Simulation summary

CuAu-I-type MnPt(110)/monoclinic SrNb2O6(010)
functional: r2SCAN+rVV10 with HSE06 band edges
remark: this method failed a lab check: a barrier's change between two metals on one substrate
electron barrier: 0.65 eV
hole barrier: 3.86 eV

hexagonal LaZn5(10-10)/orthorhombic SrBi2Ta2O9(110)
functional: r2SCAN+rVV10 with HSE06 band edges
remark: this method failed a lab check: a barrier's change between two metals on one substrate
electron barrier: 0.08 eV
hole barrier: 3.66 eV

Gd3Si5 on diamond(110)
functional: r2SCAN with HSE06 band edges
remark: this method failed its lab check; 4f levels left out
electron barrier: 4.26 eV
hole barrier: 1.04 eV

amorphous BNbO4 deposited on Ge
functional: r2SCAN with hybrid band edges
remark: a learned potential made the glass; this method failed its lab check
electron barrier: 1.481 eV
hole barrier: 3.916 eV

1L-WSi2N4 contacted by RhTe2
functional: r2SCAN+rVV10 with HSE06 band edges
remark: this method failed a lab check: a barrier's change between two contacts, against spectra
electron barrier: 2.036 eV
hole barrier: 0.658 eV

RhSi on Si(110), with segregated Se
functional: r2SCAN with HSE06 band edges
remark: this method failed its lab check
electron barrier: 0.56 eV
hole barrier: 0.56 eV

monoclinic Nb2Se(100)/hexagonal Nd2O3(0001)
functional: r2SCAN+rVV10 with HSE06 band edges
remark: this method failed a lab check: a barrier's change between two metals on one substrate; 4f levels left out
electron barrier: 1.37 eV
hole barrier: 3.91 eV

tetragonal MoB(001)/trirutile-type MgTa2O6(100)
functional: r2SCAN+rVV10 with HSE06 band edges
remark: this method failed a lab check: a barrier's change between two metals on one substrate
electron barrier: 0.92 eV
hole barrier: 3.52 eV